Calculated properties

According to B2GP-PLYP-D3(BJ)//ωB97X-D3(BJ), gaseous NiBr⁺ (triplet, cation of: nickel monobromide) (remark: the singlet is spin-contaminated, so the true gap is probably about twice this; a ground state's spin is unsure) has a singlet energy relative to the triplet (without ZPE) of -0.05 eV.
According to PBE0-D3(BJ)//ωB97X-D3(BJ), gaseous PdOCl⁺ (triplet, cation of: chlorooxopalladium) (remark: the singlet is spin-contaminated, so the true gap may differ much) has a singlet energy relative to the triplet (without ZPE) of 0.22 eV.
According to ωB97M-V//ωB97X-D3(BJ), gaseous MoCp(NH2)2⁻ (triplet, anion of: diamido(cyclopentadienyl)molybdenum) (remark: the singlet is spin-contaminated, so the true gap may differ much; a ground state's spin is unsure) has a singlet energy relative to the triplet (without ZPE) of 0.03 eV.
At the ωB97M-V//ωB97X-D3(BJ) level, gaseous MoSF3⁻ (triplet, anion of: trifluorosulfidomolybdenum) (remark: the singlet is spin-contaminated, so the true gap is probably about twice this) shows a singlet energy relative to the triplet (without ZPE) of 0.32 eV.
At the r²SCAN-D4//ωB97X-D3(BJ) level, gaseous Fe(C2H4)(CO)3 (name: tricarbonyl(ethylene)iron) (remark: a ground state's spin is unsure) shows a singlet energy relative to the triplet (without ZPE) of 0.08 eV.
According to ωB97M-V//ωB97X-D3(BJ), gaseous IrCl(CO) (name: carbonylchloroiridium) (remark: the singlet is spin-contaminated, so the true gap is probably about twice this) has a singlet energy relative to the triplet (without ZPE) of 0.23 eV.
According to PBE0-D3(BJ)//ωB97X-D3(BJ), gaseous PtF5⁺ (triplet, cation of: platinum pentafluoride) (remark: the singlet is spin-contaminated, so the true gap is probably about twice this) has a singlet energy relative to the triplet (without ZPE) of 0.15 eV.
At the r²SCAN-D4//ωB97X-D3(BJ) level, gaseous IrClBr2 (name: dibromochloroiridium) shows a singlet energy relative to the triplet (without ZPE) of 0.34 eV and an electronic energy of the S = 2 state relative to the S = 1 state of 0.30 eV.
At the r²SCAN-D4//ωB97X-D3(BJ) level, gaseous SnBr⁻ (triplet, anion of: tin monobromide) (remark: the singlet is spin-contaminated, so the true gap is probably about twice this) shows a singlet energy relative to the triplet (without ZPE) of 0.20 eV.
According to r²SCAN-D4//ωB97X-D3(BJ), gaseous IrCl(PF3) (name: chloro(trifluorophosphine)iridium) (remark: the singlet is spin-contaminated, so the true gap may differ much) has a singlet energy relative to the triplet (without ZPE) of 0.09 eV.
At the ωB97M-V//ωB97X-D3(BJ) level, gaseous MoCl2I⁺ (triplet, cation of: dichloroiodomolybdenum) (remark: the singlet is spin-contaminated, so the true gap is probably about twice this) shows a singlet energy relative to the triplet (without ZPE) of 0.25 eV.
According to B2GP-PLYP-D3(BJ)//ωB97X-D3(BJ), gaseous Ni(dmamp)⁻ (triplet, anion of: (1-dimethylamino-2-methyl-2-propoxo)nickel) (remark: the singlet is spin-contaminated, so the true gap is probably about twice this; a ground state's spin is unsure; an electronic state is unsure) has a singlet energy relative to the triplet (without ZPE) of -0.69 eV.